Computed values

DFT (r2SCAN) predicts that the Sc-Ti-Ni compound Sc3TiNi4 (P4/mmm, no. 123) has a calculated density of 5.76 g/cm3, a ΔE vs. competing phases of 23 meV/atom, a crystal binding energy relative to isolated atoms of 4.86 eV per atom and a DOS at the Fermi level of 0.64 per eV per atom. r²SCAN+rVV10 predicts that In2Sb2C4N2H16Se7 (C2/c, no. 15) has a calculated density of 3.62 g/cm3, a ΔE vs. competing phases of 27 meV/atom and a crystal binding energy relative to isolated atoms of 3.57 eV per atom. DFT (r2SCAN) predicts that LiCu3Ge (lithium copper germanide) (P2_1/m, no. 11) has a calculated density of 7.33 g/cm3, a ΔE vs. competing phases of 42 meV/atom, a crystal binding energy relative to isolated atoms of 3.53 eV per atom and a DOS at the Fermi level of 0.24 per eV per atom. DFT (r2SCAN) predicts that SrIr4Ge2 (strontium iridium germanide) (P4_2/mnm, no. 136) has a calculated density of 13.98 g/cm3, a ΔE vs. competing phases of 69 meV/atom, a crystal binding energy relative to isolated atoms of 5.88 eV per atom and a DOS at the Fermi level of 0.32 per eV per atom. r²SCAN+rVV10 predicts that MnTa3Se8 (P-3m1) has a calculated density of 7.53 g/cm3, a ΔE vs. competing phases of 22 meV/atom, a crystal binding energy relative to isolated atoms of 5.03 eV per atom and a DOS at the Fermi level of 0.45 per eV per atom. r²SCAN+rVV10 gives AgCd2AlTe4 (silver cadmium aluminum telluride) (I-42m, no. 121) a calculated density of 5.58 g/cm3, a ΔE vs. competing phases of 1 meV/atom and a crystal binding energy relative to isolated atoms of 2.91 eV per atom. DFT (r2SCAN) gives ZnGaSnSb3 (zinc gallium tin antimonide) (Imm2, no. 44) a calculated density of 5.58 g/cm3, a ΔE vs. competing phases of 31 meV/atom, a crystal binding energy relative to isolated atoms of 2.64 eV per atom and a DOS at the Fermi level of 0.00 per eV per atom. HSE06+D3 predicts that Ge5 Te6 (Pm, no. 6) has a calculated density of 5.89 g/cm3 and a ΔE vs. competing phases of 45 meV/atom. r²SCAN+rVV10 predicts that Bi2 Ge2 Hg1 (I4/mmm, no. 139) has a calculated density of 8.60 g/cm3, a ΔE vs. competing phases of 267 meV/atom, a crystal binding energy relative to isolated atoms of 2.52 eV per atom and a DOS at the Fermi level of 0.24 per eV per atom. DFT (r2SCAN) gives Nb4NiSi (niobium nickel silicide) (P4/mcc, no. 124) a calculated density of 7.96 g/cm3, a crystal binding energy relative to isolated atoms of 6.24 eV per atom and a DOS at the Fermi level of 0.855 per eV per atom. r²SCAN+rVV10 gives Rb2MgTe2 (rubidium magnesium telluride) (Ibam, no. 72) a calculated density of 3.71 g/cm3, a ΔE vs. competing phases of -32 meV/atom and a crystal binding energy relative to isolated atoms of 2.93 eV per atom. r²SCAN+rVV10 predicts that Li2MgF4 (lithium magnesium fluoride) (P4_122, no. 91) has a calculated density of 2.75 g/cm3, a ΔE vs. competing phases of 22 meV/atom and a crystal binding energy relative to isolated atoms of 4.70 eV per atom. DFT (r2SCAN) gives Ag4Au3 (Immm) a calculated density of 13.97 g/cm3, a ΔE vs. competing phases of -1 meV/atom, a crystal binding energy relative to isolated atoms of 3.18 eV per atom and a DOS at the Fermi level of 0.24 per eV per atom. r²SCAN+rVV10 predicts that Th2Zn2Te (thorium zinc telluride) (R-3m, no. 166) has a calculated density of 9.34 g/cm3, a ΔE vs. competing phases of -47 meV/atom, a crystal binding energy relative to isolated atoms of 4.46 eV per atom and a DOS at the Fermi level of 0.45 per eV per atom. r²SCAN+U predicts that Na2Mn(SO4)2 (C2/c) has a calculated density of 3.07 g/cm3 and a ΔE vs. competing phases of 1 meV/atom. DFT (r2SCAN) gives Ag2ZnSnS4 (I-4) a calculated density of 4.77 g/cm3, a ΔE vs. competing phases of -12 meV/atom and a crystal binding energy relative to isolated atoms of 3.28 eV per atom. Experiment gives it a density of 4.822 g/cm³ (pirquitasite, calculated from X-ray cell, X-ray diffraction). DFT (r2SCAN) gives the Sc-Mg compound Sc3Mg13 (Amm2, no. 38) a calculated density of 2.06 g/cm3, a ΔE vs. competing phases of 10 meV/atom, a crystal binding energy relative to isolated atoms of 2.16 eV per atom and a DOS at the Fermi level of 0.68 per eV per atom. DFT (r2SCAN) predicts that Y2MgSe4 (Fd-3m) has a calculated density of 4.37 g/cm3, a ΔE vs. competing phases of 2 meV/atom and a crystal binding energy relative to isolated atoms of 4.85 eV per atom. vdW-DF-cx gives CdI2-type iridium ditelluride a calculated density of 10.32 g/cm3, a ΔE vs. competing phases of 27 meV/atom and a DOS at the Fermi level of 0.58 per eV per atom. In the lab, it shows a density of 10.3 g/cm³ (X-ray density). r²SCAN+rVV10 gives Cd5OS4 (I-4m2) a calculated density of 5.14 g/cm3, a ΔE vs. competing phases of 53 meV/atom and a crystal binding energy relative to isolated atoms of 3.02 eV per atom. DFT (r2SCAN) predicts that BiWSbO6 (C2) (no spin) has a calculated density of 7.99 g/cm3 and a crystal binding energy relative to isolated atoms of 5.12 eV per atom. r²SCAN+U gives Cu2VO5 (copper vanadium oxide) (Pnnm, no. 58) a calculated density of 4.08 g/cm3. DFT (r2SCAN) gives the Y-Pt-In compound YPtIn (P-62m, no. 189) a calculated density of 10.18 g/cm3, a ΔE vs. competing phases of -72 meV/atom, a crystal binding energy relative to isolated atoms of 5.19 eV per atom and a DOS at the Fermi level of 0.81 per eV per atom. DFT (r2SCAN) predicts that the V-Co-Be compound VCo4Be3 (P4/mmm, no. 123) has a calculated density of 7.04 g/cm3, a ΔE vs. competing phases of -20 meV/atom, a crystal binding energy relative to isolated atoms of 4.63 eV per atom and a DOS at the Fermi level of 0.27 per eV per atom. DFT (r2SCAN) predicts that Na6Tl3In (P21/m) has a calculated density of 5.16 g/cm3, a ΔE vs. competing phases of 32 meV/atom, a crystal binding energy relative to isolated atoms of 1.65 eV per atom and a DOS at the Fermi level of 0.40 per eV per atom. DFT (r2SCAN) predicts that Ti4WN4 (titanium tungsten nitride) (I4/m, no. 87) has a calculated density of 7.68 g/cm3, a ΔE vs. competing phases of 142 meV/atom, a crystal binding energy relative to isolated atoms of 6.68 eV per atom and a DOS at the Fermi level of 0.25 per eV per atom. r²SCAN+rVV10 gives Ba5Bi3O (barium bismuth oxide) (I4/mcm, no. 140) a calculated density of 6.40 g/cm3, a ΔE vs. competing phases of 4 meV/atom and a crystal binding energy relative to isolated atoms of 3.99 eV per atom. DFT (r2SCAN) predicts that Ca2Al3 (R-3m) has a calculated density of 2.27 g/cm3, a ΔE vs. competing phases of 1 meV/atom, a crystal binding energy relative to isolated atoms of 3.33 eV per atom and a DOS at the Fermi level of 0.44 per eV per atom. r²SCAN+rVV10 predicts that Y3AlSe6 (yttrium aluminum selenide) (Cmc2_1, no. 36) has a calculated density of 4.94 g/cm3, a ΔE vs. competing phases of 4 meV/atom and a crystal binding energy relative to isolated atoms of 5.18 eV per atom. DFT (r2SCAN) predicts that Zn3In2Se6 (zinc indium selenide) (R3, no. 146) has a calculated density of 5.28 g/cm3, a ΔE vs. competing phases of 19 meV/atom and a crystal binding energy relative to isolated atoms of 2.99 eV per atom. r²SCAN+rVV10 gives HgZnPb2Sb4 (I-4) a calculated density of 7.09 g/cm3, a ΔE vs. competing phases of 114 meV/atom, a crystal binding energy relative to isolated atoms of 2.40 eV per atom and a DOS at the Fermi level of 0.119 per eV per atom. DFT (r2SCAN) predicts that C1 Se1 Ti2 (P6_3/mmc, no. 194) has a calculated density of 5.78 g/cm3, a ΔE vs. competing phases of -72 meV/atom, a crystal binding energy relative to isolated atoms of 6.10 eV per atom and a DOS at the Fermi level of 0.28 per eV per atom.